formula & space group & theory & density of states at the Fermi energy [per eV per atom] \\
\hline
BaMg & Imma & r2SCAN & 1.04 \\
Y$_{4}$IrAg$_{3}$ & P4/mmm & r2SCAN & 0.67 \\